formula, method, remark, result
"crystalline Pt3Tc gate electrode on a-Al2O3, with 2 interfacial O atoms per nm²", DFT (r2SCAN), a learned potential made the glass, work function of the separated electrode 5.750 eV; work of separation W_sep without relaxation 1.632 J/m^2
largely disordered Tl3Nb gate electrode on a-Al2O3, DFT (r2SCAN), a learned potential made the glass, work function of the separated electrode 3.659 eV; work of separation W_sep without relaxation 0.656 J/m^2
"largely disordered Au3Re gate electrode on a-ZrO2, with 7 interfacial O atoms per nm²", DFT (r2SCAN), a learned potential made the glass, work function of the separated electrode 6.106 eV
Ta3Ag on amorphous Al2O3, DFT (r2SCAN), a learned potential made the glass, work function of the separated electrode 3.858 eV; work of separation W_sep without relaxation 1.638 J/m^2
"crystalline Nb3TiN4 gate electrode on a-HfSiO4, with 2 interfacial O atoms per nm²", DFT (r2SCAN), a learned potential made the glass, work function of the separated electrode 4.856 eV; work of separation W_sep without relaxation 2.354 J/m^2
"largely disordered YZr gate electrode on a-Al2O3, with 2 interfacial O atoms per nm²", DFT (r2SCAN), a learned potential made the glass, work function of the separated electrode 3.003 eV; work of separation W_sep without relaxation 4.282 J/m^2
"crystalline Re gate electrode on a-HfSiO4, with 4.5 interfacial O atoms per nm²", DFT (r2SCAN), a learned potential made the glass, work function of the separated electrode 5.204 eV; work of separation W_sep without relaxation 0.991 J/m^2
largely disordered Zn3Ca on amorphous Al2O3 with 7 O/nm² between them, DFT (r2SCAN), a learned potential made the glass, work function of the separated electrode 3.019 eV
TcZr on amorphous HfO2, DFT (r2SCAN), a learned potential made the glass, work function of the separated electrode 3.503 eV; work of separation W_sep without relaxation 3.214 J/m^2
CoSr gate electrode on a-ZrO2, DFT (r2SCAN), a learned potential made the glass, work function of the separated electrode 2.676 eV; work of separation W_sep without relaxation 2.637 J/m^2
Zn3Hf gate electrode on a-Al2O3, DFT (r2SCAN), a learned potential made the glass, work function of the separated electrode 3.989 eV; work of separation W_sep without relaxation 1.239 J/m^2
crystalline Zr3AlC4 gate electrode on a-HfSiO4, DFT (r2SCAN), a learned potential made the glass, work function of the separated electrode 4.165 eV; work of separation W_sep without relaxation 2.225 J/m^2
MnW gate electrode on a-HfO2, DFT (r2SCAN), a learned potential made the glass, work function of the separated electrode 4.312 eV; work of separation W_sep without relaxation 2.930 J/m^2
Ag gate electrode on a-HfSiO4, DFT (r2SCAN), a learned potential made the glass, work function of the separated electrode 4.001 eV; work of separation W_sep without relaxation 0.303 J/m^2
crystalline HfTiC2 on amorphous Al2O3 with 7 O/nm² between them, DFT (r2SCAN), a learned potential made the glass, work function of the separated electrode 4.733 eV
crystalline Mo3Ni on amorphous ZrO2 with 2 O/nm² between them, DFT (r2SCAN), a learned potential made the glass, work function of the separated electrode 4.704 eV; work of separation W_sep without relaxation 2.697 J/m^2
NbNi gate electrode on a-Al2O3, DFT (r2SCAN), a learned potential made the glass, work function of the separated electrode 4.014 eV; work of separation W_sep without relaxation 2.235 J/m^2
"largely disordered RuSr gate electrode on a-Al2O3, with 7 interfacial O atoms per nm²", DFT (r2SCAN), a learned potential made the glass, work function of the separated electrode 2.728 eV
"largely disordered PtSc gate electrode on a-ZrO2, with 4.5 interfacial O atoms per nm²", DFT (r2SCAN), a learned potential made the glass, work function of the separated electrode 3.829 eV
"largely disordered IrSr gate electrode on a-Al2O3, with 7 interfacial O atoms per nm²", DFT (r2SCAN), a learned potential made the glass, work function of the separated electrode 2.669 eV
largely disordered VZr on amorphous ZrO2 with 4.5 O/nm² between them, DFT (r2SCAN), a learned potential made the glass, work function of the separated electrode 3.656 eV
"crystalline MoTaC2 gate electrode on a-ZrO2, with 4.5 interfacial O atoms per nm²", DFT (r2SCAN), a learned potential made the glass, work function of the separated electrode 5.321 eV
ZnZr gate electrode on a-ZrO2, DFT (r2SCAN), a learned potential made the glass, work function of the separated electrode 3.452 eV; work of separation W_sep without relaxation 2.932 J/m^2
Fe3Ca gate electrode on a-ZrO2, DFT (r2SCAN), a learned potential made the glass, work function of the separated electrode 2.889 eV; work of separation W_sep without relaxation 2.774 J/m^2
crystalline NbTiN2 gate electrode on a-Al2O3, DFT (r2SCAN), a learned potential made the glass, work function of the separated electrode 2.914 eV; work of separation W_sep without relaxation 1.318 J/m^2
"crystalline TaTi gate electrode on a-HfO2, with 7 interfacial O atoms per nm²", DFT (r2SCAN), a learned potential made the glass, work function of the separated electrode 4.175 eV; work of separation W_sep without relaxation 2.089 J/m^2
"crystalline Nb3MoC4 gate electrode on a-HfO2, with 2 interfacial O atoms per nm²", DFT (r2SCAN), a learned potential made the glass, work function of the separated electrode 5.540 eV; work of separation W_sep without relaxation 2.970 J/m^2
crystalline Mo3TiN4 gate electrode on a-Al2O3, DFT (r2SCAN), a learned potential made the glass, work function of the separated electrode 3.443 eV; work of separation W_sep without relaxation 1.458 J/m^2
largely disordered NiZr gate electrode on a-Al2O3, DFT (r2SCAN), a learned potential made the glass, work function of the separated electrode 3.317 eV; work of separation W_sep without relaxation 3.874 J/m^2
"crystalline MgTa gate electrode on a-Al2O3, with 7 interfacial O atoms per nm²", DFT (r2SCAN), a learned potential made the glass, work function of the separated electrode 3.553 eV; work of separation W_sep without relaxation 2.289 J/m^2
crystalline Mo3ScN4 on amorphous HfO2 with 2 O/nm² between them, DFT (r2SCAN), a learned potential made the glass, work function of the separated electrode 4.631 eV; work of separation W_sep without relaxation 3.299 J/m^2
"crystalline Rh3Ir gate electrode on a-HfO2, with 7 interfacial O atoms per nm²", DFT (r2SCAN), a learned potential made the glass, work function of the separated electrode 6.269 eV; work of separation W_sep without relaxation 1.349 J/m^2